1. monoclinic Sn6PSe3S2 [C2/m, no. 12]: r2SCAN+rVV10 worst-axis ρ0λ 29.2 ×10⁻¹⁶ Ω m²
2. tetragonal barium palladium indium germanide (BaPd2InGe) [P4/nmm, no. 129]: r2SCAN 11 component of the elastic stiffness tensor in Voigt notation 108 GPa, 12 component of the elastic stiffness tensor in Voigt notation 49.8 GPa, 13 component of the elastic stiffness tensor in Voigt notation 70.2 GPa, 33 component of the elastic stiffness tensor in Voigt notation 91.6 GPa, 44 component of the elastic stiffness tensor in Voigt notation 30.1 GPa, 66 component of the elastic stiffness tensor in Voigt notation 9.6 GPa
3. Cu5O(PO4)3 [P21/m]: r2SCAN theoretical VBM-to-CBM gap of the insulating spin channel 1.11 eV
4. ScPd12Bi3 [P4/mmm]: r2SCAN real part of the relative permittivity at 633 nm -1.0, imaginary part of the relative permittivity at 633 nm 35
5. Sc3PdAl3Si2 [P-62m]: r2SCAN formation energy per atom -0.8 eV atom⁻¹
6. La3Si6N11 [P4bm]: r2SCAN+SOC spin-splitting energy ΔE (VB) 0.00 meV, magnitude of the conduction-band spin splitting 0.00 meV
7. CuSbF7 [Imma]: r2SCAN bulk modulus B0 18 GPa
8. triclinic Hf2ON2 [P1, no. 1]: r2SCAN conduction-band density-of-states effective mass 0.75 m_0, 300 K effective density of conduction-band states NC 1.6e+19 cm⁻³, energy offset of the second conduction band from the first 0.51 eV, hole effective mass 1.3 m_0, m*_DOS,h 1.4 m_0, Nv at 300 K 4e+19 cm⁻³